DFT results

Crystal & Space group & Case & Theory & Result \\
\hline
Mg$_3$ZnSe$_4$ & R$\bar{3}$m & [0001], [1$\bar{1}$00] shear strain component = +2.25% & PBEsol & mean NN distance 2.675 Å; shortest Zn–neighbor distance in the first coordination shell 2.633 Å; largest Zn–ligand distance in the first coordination shell 2.708 Å \\
YNbO$_4$ & Cmmm & lattice fixed to that of BiNbO$_4$ & PBEsol & mean NN distance 2.060 Å; mean distance between the yttrium site and the 6 closest atoms 2.298 Å \\
WS2 & - & sheet, +3.2% uniaxial strain in its plane, at right angles to a shortest lattice vector, other dimensions held & PBE & mean NN distance 2.423 Å; thickness t measured between outermost atomic centres 3.108 Å; shortest W–neighbor distance in the first coordination shell 2.423 Å; largest W–ligand distance in the first coordination shell 2.447 Å \\
pyrargyrite Ag$_3$SbS$_3$ & R3c & (0001) biaxial strain, ε$_∥$ = -2.4%, ε$_⊥$ = 0 & PBEsol & mean NN distance 2.408 Å; shortest Sb–neighbor distance in the first coordination shell 2.505 Å; largest Sb–ligand distance in the first coordination shell 2.505 Å \\
PdTiN2 & P63/mmc & on the lattice of CuTiN2 & PBEsol & mean NN distance 2.079 Å; mean distance between the palladium site and the 6 closest atoms 2.185 Å \\
In$_3$GaTe$_4$ & - & 2D sheet, biaxial in-plane strain ε = +1.5% & PBE & mean NN distance 2.771 Å; thickness t measured between outermost atomic centres 5.494 Å; shortest In–neighbor distance in the first coordination shell 2.664 Å; largest In–ligand distance in the first coordination shell 2.914 Å \\
Ga$_2$SeS & - & 2D sheet, biaxial in-plane strain ε = +0.5% & LDA & mean NN distance 2.373 Å; thickness t measured between outermost atomic centres 4.627 Å; shortest Ga–neighbor distance in the first coordination shell 2.337 Å; largest Ga–ligand distance in the first coordination shell 2.414 Å \\
HfSeTe & P$\bar{3}$m1 & lattice fixed to that of MoSeTe & PBE+D3(BJ) & mean NN distance 2.687 Å; mean distance between the hafnium site and the 6 closest atoms 2.740 Å \\
tetragonal rutile VO$_2$ & - & (001) biaxial strain, ε$_∥$ = +2.4%, ε$_⊥$ = 0 & PBEsol & mean NN distance 1.919 Å; shortest V–neighbor distance in the first coordination shell 1.919 Å; largest V–ligand distance in the first coordination shell 1.978 Å \\
In2PAs & P-4m2 & +2% biaxial strain in the (001) plane, other dimensions held & LDA & mean NN distance 2.591 Å; shortest As–neighbor distance in the first coordination shell 2.627 Å; largest As–ligand distance in the first coordination shell 2.627 Å \\
In$_3$GaSe$_3$S & - & 2D sheet, biaxial in-plane strain ε = -1.5% & PBEsol & mean NN distance 2.506 Å; thickness t measured between outermost atomic centres 5.301 Å; shortest Se–neighbor distance in the first coordination shell 2.479 Å; largest Se–ligand distance in the first coordination shell 2.654 Å \\
Hf$_2$ZrTiS$_8$ & P2/m & [010], [001] shear strain component = +3.38% & PBE+D3(BJ) & mean NN distance 2.496 Å; shortest S–neighbor distance in the first coordination shell 2.447 Å; largest S–ligand distance in the first coordination shell 2.544 Å \\
WMo$_3$ & P2/m & (001) biaxial strain, ε$_∥$ = +3%, ε$_⊥$ = 0 & PBEsol & mean NN distance 2.721 Å; shortest W–neighbor distance in the first coordination shell 2.724 Å; largest W–ligand distance in the first coordination shell 2.802 Å \\
MoSSe & - & sheet, +0.5% biaxial strain in its plane & PBE & mean NN distance 2.462 Å; thickness t measured between outermost atomic centres 3.223 Å; shortest S–neighbor distance in the first coordination shell 2.424 Å; largest S–ligand distance in the first coordination shell 2.424 Å \\
Ta$_3$WN$_4$ & Imm2 & (010) biaxial strain, ε$_∥$ = +2%, ε$_⊥$ = 0 & r²SCAN & mean NN distance 2.238 Å; shortest Ta–neighbor distance in the first coordination shell 2.232 Å; largest Ta–ligand distance in the first coordination shell 2.257 Å \\
AgIn & P4/mmm & (100) biaxial strain, ε$_∥$ = +1%, ε$_⊥$ = 0 & PBEsol & mean NN distance 3.041 Å; shortest Ag–neighbor distance in the first coordination shell 3.041 Å; largest Ag–ligand distance in the first coordination shell 3.107 Å \\
Ag$_2$WO$_4$ & Fd$\bar{3}$m & lattice fixed to that of Na$_2$WO$_4$ & PBEsol & mean NN distance 1.965 Å; mean distance between the silver site and the 6 closest atoms 2.389 Å \\
Ca$_2$CdNiO$_6$ & P4/mmm & lattice fixed to that of Ca$_2$CuNiO$_6$ & PBEsol & mean NN distance 1.959 Å; mean distance between the cadmium site and the 6 closest atoms 1.914 Å \\
Sn$_3$SeTe$_2$ & C2/m & lattice fixed to that of Ge$_3$SeTe$_2$ & r²SCAN & mean NN distance 2.878 Å; mean distance between the tin site and the 6 closest atoms 2.930 Å \\
VC & Fm-3m & on the lattice of TiC & PBEsol & mean NN distance 2.147 Å; mean distance between the vanadium site and the 6 closest atoms 2.147 Å \\
RuIrSi4 & R-3m & +1% biaxial strain in the (0001) plane, other dimensions held & PBE & mean NN distance 2.475 Å; shortest Si–neighbor distance in the first coordination shell 2.466 Å; largest Si–ligand distance in the first coordination shell 2.505 Å \\
rock-salt NbC & Fm$\bar{3}$m & (111) biaxial strain, ε$_∥$ = -4.5%, ε$_⊥$ = 0 & PBEsol & mean NN distance 2.158 Å; shortest C–neighbor distance in the first coordination shell 2.158 Å; largest C–ligand distance in the first coordination shell 2.158 Å \\
Ca$_3$SiGe$_5$ & R3 & (0001) biaxial strain, ε$_∥$ = -2.4%, ε$_⊥$ = 0 & PBE & mean NN distance 2.649 Å; shortest Ge–neighbor distance in the first coordination shell 2.446 Å; largest Ge–ligand distance in the first coordination shell 2.523 Å \\
Pd$_3$Pt$_3$Si$_2$ & Pmmm & lattice fixed to that of Pd$_3$Ni$_3$Si$_2$ & PBEsol & mean NN distance 2.570 Å; mean distance between the platinum site and the 12 closest atoms 2.587 Å \\
zinc-blende CdS & F-43m & +1.5% shear strain between [001] and [110] & PBEsol & mean NN distance 2.525 Å; shortest S–neighbor distance in the first coordination shell 2.525 Å; largest S–ligand distance in the first coordination shell 2.528 Å \\
TiAl2 & Cmmm & +1.5% biaxial strain in the (001) plane, other dimensions held & PBEsol & mean NN distance 2.742 Å; shortest Ti–neighbor distance in the first coordination shell 2.748 Å; largest Ti–ligand distance in the first coordination shell 3.041 Å \\
Sc$_2$Sn$_2$S$_5$ & - & 2D sheet & r²SCAN & mean NN distance 2.688 Å; thickness t measured between outermost atomic centres 12.79 Å; a 3.878 Å; mean distance between the tin site and the 6 closest atoms 2.871 Å \\
Sn$_2$ZrS$_6$ & - & 2D sheet & PBE & mean NN distance 2.592 Å; thickness t measured between outermost atomic centres 2.936 Å; a 6.420 Å; mean distance between the zirconium site and the 6 closest atoms 2.606 Å \\
In$_3$N$_2$P & Cm & [001], [010] shear strain component = +5.4% & PBE & mean NN distance 2.252 Å; shortest P–neighbor distance in the first coordination shell 2.457 Å; largest P–ligand distance in the first coordination shell 2.541 Å \\
HfZrSiPd & Pm & lattice fixed to that of HfZrSiGe & r²SCAN & mean NN distance 2.609 Å; mean distance between the palladium site and the 9 closest atoms 2.788 Å \\
Li$_3$Co$_2$NiO$_6$ & C2/m & (001) biaxial strain, ε$_∥$ = +1.6%, ε$_⊥$ = 0 & PBEsol & mean NN distance 1.944 Å; shortest Li–neighbor distance in the first coordination shell 2.022 Å; largest Li–ligand distance in the first coordination shell 2.294 Å \\
ZrMoN$_2$ & P$\bar{3}$m1 & lattice fixed to that of NbMoN$_2$ & PBEsol & mean NN distance 2.162 Å; mean distance between the zirconium site and the 6 closest atoms 2.241 Å \\